LDA run on ordered In0.6Ga0.4As0.2Sb0.8 [R3m] finished: DOS near EF (about ±0.2 eV) = 0.046 states/eV per atom
r2SCAN run on RuAl3 [P6_3/mmc] finished: DOS near EF (about ±0.2 eV) = 0.246 states/eV per atom, G_Hill = 83.53 GPa, Hill Young's modulus EH = 211.9 GPa, single-crystal elastic constant C11 = 294.4 GPa, single-crystal elastic constant C12 = 136.2 GPa, single-crystal elastic constant C13 = 51.62 GPa
PBEsol run on HfRu3C [Pm-3m], ε_biax = +1.6% in the (110) plane finished: DOS near EF (about ±0.2 eV) = 0.294 states/eV per atom, strain energy = 11.60 meV/atom, average in-plane stress (σxx + σyy)/2 (tensile > 0) = 8.763 GPa
HSEsol run on Pt4Co4Ga [I4/mmm] finished: DOS near EF (about ±0.2 eV) = 0.320 states/eV per atom, spin polarisation near the Fermi level = -27.31 %, maximum spin magnetic moment on a single atom = 2.351 μB
PBEsol run on Cu6InSn [P-6m2], +1.5% biaxial strain in the (0001) plane, other dimensions held finished: DOS near EF (about ±0.2 eV) = 0.312 states/eV per atom, strain energy = 4.463 meV/atom, average in-plane stress (σxx + σyy)/2 (tensile > 0) = 3.668 GPa
LDA run on Ta5Hf3 [P4/mmm] finished: DOS near EF (about ±0.2 eV) = 1.448 states/eV per atom
r2SCAN run on Pt6GaGe [I-42m], +1.6% biaxial strain in the (001) plane finished: DOS near EF (about ±0.2 eV) = 0.506 states/eV per atom, strain energy = 4.585 meV/atom, average in-plane stress (σxx + σyy)/2 (tensile > 0) = 3.030 GPa
GAM run on Fe2Pd3Ni3 [Pmmm] finished: DOS near EF (about ±0.2 eV) = 0.735 states/eV per atom, spin polarisation near the Fermi level = -59.78 %, maximum spin magnetic moment on a single atom = 3.325 μB
r2SCAN run on Ta2W3Ti2 [R-3m] finished: DOS near EF (about ±0.2 eV) = 1.122 states/eV per atom
rev-vdW-DF2 run on IrPb2 [Fm-3m], in the IrSn2 lattice finished: DOS near EF (about ±0.2 eV) = 0.379 states/eV per atom, mean Fermi speed = 8.329 10⁵ m/s
SCAN run on HfCoNiSi2 [Cccm] finished: DOS near EF (about ±0.2 eV) = 0.504 states/eV per atom
HSEsol run on AgCo4Ni3 [P3m1], ε_biax = -2.25% in the (0001) plane (remark: doubtful: the cells may be in different spin or electronic states, so their differences needn't come from the stated change) finished: DOS near EF (about ±0.2 eV) = 0.293 states/eV per atom, spin polarisation near the Fermi level = -30.24 %, maximum spin magnetic moment on a single atom = 2.119 μB